LDA predicts that Sn2NbS2 (R3m) has an enthalpy of formation of -0.77 eV atom⁻¹. r2SCAN+rVV10 predicts that alpha-Na3S4Sb has a net spin moment of 0.00 μB per atom. r2SCAN, initial state alone predicts that H2Se3Ti (P2_1, monoclinic) (element: Se) has a mean initial-state Se 3d5/2 core-level binding energy of 53.31 eV and a maximum Se 3d5/2 BE difference between sites (initial-state estimate) of 0.38 eV. r2SCAN+rVV10 predicts that B4CaFe4La (P4/mmm, tetragonal) has a maximum local moment m_max of 1.10 μB, a magnetic polarization J of 0.00 T, an absolute DOS spin polarization at E_F of 0.0 % and an energy advantage of parallel spin alignment over the best alternative arrangement of -6 meV per magnetic atom. PBEsol gives C2Mg3O4Ti3 (P-3m1, trigonal) a D_calc of 4.37 g/cc and a Fermi-level density of states of 0.17 per eV per atom. r2SCAN predicts that CsCo2TaSe6 (Cm) (no spin) has an enthalpy of formation of -0.74 eV atom⁻¹. r2SCAN+rVV10 predicts that Na2SiTe4Zn (C2, monoclinic) has a D_calc of 4.40 g/cc and a cohesive energy per atom of 2.94 eV atom⁻¹. r2SCAN gives SbVZr (P-3m1, trigonal) a net spin moment of 0.00 μB per atom. r2SCAN gives BHO2 (Cc, monoclinic) a largest squared coupling factor of the longitudinal thickness mode of 21.2 %, a maximum longitudinal piezoelectric strain coefficient of 12.3 pC/N, an e_33,max of 1.92 C/m², a highest longitudinal piezoelectric g constant of 177.0 mV m/N, a hydrostatic piezoelectric strain constant of 11.6 pC/N and a maximum shear piezoelectric coefficient of 18.9 pC/N. Experiment gives BaHf0.5Ti0.5O3 (alloy, amorphous) an optical gap of 4.6 eV (film, spectroscopic ellipsometry). PBEsol predicts that Ba2HfO6Ti (Fm-3m, cubic) has a theoretical E_g (direct) of 2.48 eV and a theoretical energy gap including spin-orbit interaction of 2.45 eV. r2SCAN predicts that CaN2Na (Imm2, orthorhombic) has an enthalpy of formation of -0.33 eV atom⁻¹. r2SCAN gives BaSr3Pb3Si (Imm2) an enthalpy of formation of -0.65 eV atom⁻¹.